First-principles data

According to a learned potential, on slabs that it relaxed and DFT didn't, Ta3W2In [P4/nmm] has an area-weighted surface energy of the Wulff shape (MLIP-relaxed slabs, no DFT relaxation) of 1.14 J/m2, a relative area of the predominant {hkl} family on the equilibrium crystal shape (ECS), from MLIP-optimized slabs without DFT reoptimization of 72 %, an equilibrium crystal shape (ECS) flatness (slabs relaxed by ML potential, not DFT) of 4.79, an elongation of the Wulff construction from slabs optimized with a machine learning interatomic potential but not with DFT of 1 and an ECS sphericity from MLFF-relaxed slabs without DFT relaxation of 0.62.

According to GW (G₀W₀@r²SCAN), KLa12Sn2VO24 [R3] (start: r²SCAN) has a calculated E_g of 2.42 eV.

At the r2SCAN level, CeCuZn7Co15S32 [R3m] shows a ρ of 4.75 g/cm^3 and an E_coh of 3.96 eV atom⁻¹.

According to r²SCAN+rVV10, Ti2Te3S [Pm] has a compression modulus of 29 GPa.

At the RPBE level, the (001) Fe2Al3 surface [I4/mmm] (remark: on (001), next to Al) shows an activation barrier E_a for dissociating gaseous N2 on the surface, calculated with the RPBE functional of 1.51 eV.

At the HSE06 level, NaGe28MoTe6Se24 [P1] shows a calculated E_g of 0.85 eV.

At the r2SCAN level, Pt3Ag2Au3B [P-62m] shows an average volume per atom of 15.7 Å^3/atom.

At the r2SCAN level, the (101) WCoB surface [Pnma] (spin polarization neglected) shows a surface energy per unit area of 3.98 J/m2.

According to r²SCAN+U, monoclinic NiWO4 has a heat of formation of -1.94 eV atom⁻¹. In the lab, it shows a formation enthalpy of -1128 kJ/mol (298 K).

At the HSE06 level, Li2La8Si6O24(O2) [P-6] shows a calculated E_g of 5.02 eV.

At the r2SCAN level, Ni21Sn2B20 [I4/mmm] shows a ρ of 7.53 g/cm^3, a formation energy with respect to competing phases of 36 meV atom⁻¹, an E_coh of 5.51 eV atom⁻¹ and an electronic density of states at the Fermi level N(E_F) of 0.26 per eV per atom.

At the r2SCAN level, double perovskite Ba2YTaO6 [Fm-3m] shows a heat of formation of -3.48 eV atom⁻¹.